First-principles data

β phase of the clean GaAs(001)-c(4×4) surface, neutral Cd atom on Ga's site, surface supercell of 1.28 nm² by rev-vdW-DF2//r2SCAN+rVV10 (remark: r2SCAN+rVV10 missed its lab check; may include the trapping of the dopant's carrier) => segregation energy E(atomic layer 3) − E(atomic layer 9) -0.20 eV, layer-9-to-layer-5 segregation energy, counting atomic layers (negative means favourable) 0.00 eV, seventh-layer segregation energy relative to the ninth atomic layer (negative if favorable) -0.05 eV
clean AlAs(001)-c(4×4)β, neutral Zn atom on Al's site, 1.28 nm² cell by rev-vdW-DF2//r2SCAN+rVV10 (remark: r2SCAN+rVV10 missed its lab check; a carrier lies partly on the slab's underside; may include the trapping of the dopant's carrier) => segregation energy E(atomic layer 3) − E(atomic layer 9) -0.30 eV, layer-9-to-layer-5 segregation energy, counting atomic layers (negative means favourable) -0.08 eV, seventh-layer segregation energy relative to the ninth atomic layer (negative if favorable) 0.01 eV